Calculated properties

r2SCAN meta-GGA gives cleavage along a (01-12) plane decorated with H interstitials in rhombohedral aluminum oxide (R-3c, no. 167) (α-Al2O3-type structure, 4.1 H atoms/nm² = 1 per 2D primitive cell, no net charge, split between atomic layers 1.35 Å apart to give two O-terminated faces) (remark: not checked against measurements; may depend on the slab's thickness) a segregation energy per H atom from the bulk to the relaxed fracture surface (negative for an embrittler) of -2.09 eV, a relative change in relaxed work of separation with respect to the pure crystal of -34.9 % and a relaxed cleavage energy (sum over both faces) of 2.56 J/m^2.
r2SCAN with HSE06 band edges predicts that Znᵢ in cubic indium aluminum phosphide InAl₃P₄ (P-43m, no. 215) (ordered alloy, under the most favorable growth conditions for the defect, Δμ_Zn = 0 eV relative to the elemental phase) (remark: a lower state may be missing; not checked against measurements) has a formation energy in the +2 charge state with the Fermi level at the valence band maximum of -0.59 eV, a formation energy in the +1 charge state with the Fermi level at the valence band maximum of 1.17 eV, a formation energy in the 0 charge state with the Fermi level at the valence band maximum of 3.00 eV and a formation energy (EF = Eg/2) of 1.81 eV.
LAK on r2SCAN geometries gives an O atom (bonded to 2 In and 1 Ga; 2.74 Å from the defect) at an O vacancy (charge +2; the missing O was bonded to 2 In and 2 Ga; nearest metals Ga at 2.2 Å, In at 2.4 Å, In at 2.5 Å, Ga at 3.0 Å and Ga at 3.3 Å) in amorphous In-Ga-Zn oxide (In:Ga:Zn = 2:3:1) (remark: such values missed their lab check; a learned potential made the glass) an oxygen-17 quadrupolar coupling C_Q of 4.32 MHz.
optB88-vdW//rev-vdW-DF2 predicts that HCOO adsorbed on Ir(111) with a precoverage of 2.9 PF₃ nm⁻² (cell cross-section 1.03 nm^2) (remark: the same calculation in rev-vdW-DF2 missed its lab check on clean surfaces) has a ΔE_form with H₂O, CH₄ and H₂ gases as the energy reference of 0.97 eV and an adsorption energy relative to that on the clean surface (positive = destabilized) of -0.02 eV.
DFT (PBEsol) predicts that monolayer PbGeSe₂ in the SnS structure, Ge and Se on top, Pb and Se at the bottom (structure relaxed starting from a polar configuration) (remark: not checked against measurements) has a lattice parameter (armchair) of 4.338 Å, a lattice constant along the zigzag (ZZ) axis of 4.116 Å, an out-of-plane distance Δz between the two surface atomic planes of 2.76 Å, a polar displacement of the metal atoms along the armchair direction of 0.278 Å, an in-plane dipole moment per unit area (2D polarization) of 239 pC/m and a change in electrostatic potential from the vacuum below to the vacuum above of -0.941 V.
r2SCAN+rVV10 gives a wurtzite-phase Zn₀.₆₇Mg₀.₃₃O(0001) layer between two tungsten (110) contacts held at the same potential (8 cation planes thick, ordered alloy with zigzag chains of the rarer cation, bcc W strained to fit the film, single domain, at the interface that the polarization points away from) (remark: not checked against measurements; the electrode is strained by up to 5.7%; an interface reacted) a 2D density of O(film)···W(electrode) close contacts of 22.0 per nm², a shortest distance from a film oxygen atom to an electrode tungsten atom of 2.05 Å, an interatomic distance averaged over O(film)···W(electrode) contacts of 2.19 Å, a 2D density of Zn(film)···W(electrode) close contacts of 20.8 per nm², a shortest distance from a film zinc atom to an electrode tungsten atom of 2.66 Å and an interatomic distance averaged over Zn(film)···W(electrode) contacts of 3.05 Å.
CCSD(T)//ωB97X-D3(BJ) gives gaseous Zr(OMe)4 (name: tetramethoxozirconium) (remark: not checked against measurements) a vertical ionization potential of 9.77 eV and an IE_ad of 9.13 eV.
r2SCAN meta-GGA predicts that an In atom (bonded to 5 O; 3.92 Å from the defect) at interstitial H (charge +1; as a hydroxyl; nearest metals Zn at 2.4 Å, Zn at 2.4 Å, In at 2.6 Å, Ga at 2.7 Å and In at 2.9 Å) in amorphous In-Ga-Zn-O (In:Ga:Zn = 5:1:6) (remark: not checked against measurements; a learned potential made the glass; without the cell's charged background, about 0.2 eV higher per unit of positive charge; with the core hole its sign may differ) has an initial-state ΔBE(In 1s) vs. the In mean in the defect-free film of 0.20 eV and an In 1s BE shift (initial state only, same atom, defective minus pristine) of 0.22 eV.